Within Stillinger-Weber (force field), ZnHg2STe2 (space group P3m1) is found to have a lowest optical-branch frequency at the BZ center (negative for an imaginary mode) of 36.33 cm⁻¹.
monoclinic Pt4MoNbSi6 (space group #6) (-0.5% uniaxial strain parallel to [010]) was studied in GGA-PBEsol, where its largest Si–ligand distance in the first coordination shell equals 2.721 Å and its mean lateral strain ε_lat equals 0.164 %.
monoclinic Ta3SnCGe3 (space group #8) was studied in r²SCAN, where its formation energy per atom equals 0.1 eV atom⁻¹.
trigonal Ni2NBr (space group #156) was studied in r2SCAN+rVV10, where its theoretical VBM–CBM gap equals 0.0 eV.
Within rVV10, trigonal Ge2V2Te5 (space group #164) is found to have a density of electronic states g(E) within roughly 0.2 eV on either side of the Fermi level of 0.847 states/eV per atom, a spin polarization near the Fermi level of 94.80 % and a largest atomic spin magnetic moment of 2.032 μB.
monoclinic Ta3CN2 (space group #8) was studied in LDA (remark: doubtful: it includes the strain energy of another functional's geometry), where its formation energy per atom equals -1.3 eV atom⁻¹.
orthorhombic SnCuNi2 (space group #38) (3 GPa) was studied in GGA-PBE, where its largest Cu–ligand distance in the first coordination shell equals 2.847 Å and its volume change equals -1.937 %.
rhombohedral Ag4NaSb2 (space group #166) (+3% uniaxial strain parallel to [1-100]) was studied in rev-vdW-DF2, where its theoretical VBM–CBM gap equals 0.0 eV.
rutile-type magnesium difluoride (under biaxial strain of +1% in the (001) plane) was studied in GGA-PBE, where its out-of-plane strain normal to (001) equals -0.588 %.
monoclinic CaCdMg2O4 (space group #8) was studied in r²SCAN, where its conduction-band effective mass equals 0.35 m_0.
Within SevenNet-l3i5 (machine-learned potential), VCrSe2 (space group C2/m) (-1% biaxial strain in the (001) plane) (remark: doubtful) is found to have a mean atomic volume of 18 Å3/atom.
Within GGA-PBE, monoclinic SnTaSe4 (space group #10) (remark: doubtful: it includes the strain energy of another functional's geometry) is found to have a formation energy per atom of -0.5 eV atom⁻¹.
Within SevenNet-0 (machine-learned potential), trigonal ZnCdSeTe (space group #156) (+0.8% uniaxial strain parallel to [11-20]) (remark: without LO-TO splitting) is found to have an ω_max(Γ) of 178 cm⁻¹.
Within r²SCAN, orthorhombic OsPAs (space group #31) (remark: doubtful) is found to have a ⟨ε∞⟩ of 17.37 and an isotropically averaged refractive index n(λ → ∞) of 4.168.
Mg3ZnO4 (space group P4/mmm) (-3.6% uniaxial strain along [001]) was studied in PET-OMat-S (machine-learned potential), where its strain energy per atom equals 8.941 meV/atom and its uniaxial stress σ (positive in tension) equals -8.637 GPa.
monoclinic GeSi2N4 (space group #9) (under biaxial strain of -2% in the (001) plane) was studied in GGA-PBEsol (remark: doubtful), where its conduction-band effective mass equals 0.72 m_0.
Within r2SCAN+D3(BJ), orthorhombic MoW2NbSe8 (space group #25) (under biaxial strain of +0.75% in the (010) plane) is found to have a mean atomic volume of 21 Å3/atom.
Within GW (G0W0@LDA), orthorhombic GeZrO4 (space group #65) (-1% uniaxial strain parallel to [010]) is found to have a theoretical min. direct gap of 3.137 eV.
AlB2-type yttrium disilicide was studied in PET-MAD-S 1.6 (machine-learned potential), where its C44 equals 42.79 GPa, its Poisson's ratio from the Hill-averaged bulk and shear moduli equals 0.340, its polycrystalline longitudinal sound velocity equals 5.362 km/s, its speed of sound (shear waves, polycrystal) equals 2.641 km/s and its Debye temperature from elastic constants equals 329.8 K.
monoclinic CoMn2Li6O6 (space group #15) was studied in PBE+U, where its largest atomic spin magnetic moment equals 4.480 μB.
Within rSCAN, tetragonal Ta2Zr (space group #139) (-3% uniaxial strain parallel to [001]) is found to have a density of electronic states g(E) within roughly 0.2 eV on either side of the Fermi level of 1.268 states/eV per atom and a Fermi-surface average of vF of 3.735 10⁵ m/s.
L11 CoPt (space group #166) was studied in GGA-PBEsol, where its c-axis Drude plasma frequency equals 5.453 eV, its direction-averaged ρλ equals 6.060 10⁻¹⁶ Ω m², its ρ0λ within the basal plane equals 5.194 10⁻¹⁶ Ω m² and its ρ0 × λ (∥ c) equals 9.089 10⁻¹⁶ Ω m².
Within r2SCAN+rVV10, tetragonal CdSn2O3 (space group #129) is found to have a density of electronic states g(E) within roughly 0.4 eV on either side of the Fermi level of 0.179 states/eV per atom.
rhombohedral Ti2NiCoO6 (space group #146) (+1.5% strain along the [0001] axis, no transverse cell relaxation) was studied in GGA-PBEsol, where its largest atomic spin magnetic moment equals 2.508 μB, its strain energy per atom equals 1.494 meV/atom, its uniaxial stress σ (positive in tension) equals 3.939 GPa, its density of electronic states g(E) within roughly 0.2 eV on either side of the Fermi level equals 0.701 states/eV per atom and its spin polarization near the Fermi level equals -100 %.